Computed values

Q: What does PBE give for Pt₆PbSb (P4/mmm) (remark: doubtful)?
A: The density of states within about 0.2 eV of the Fermi energy is 0.521 states/eV per atom.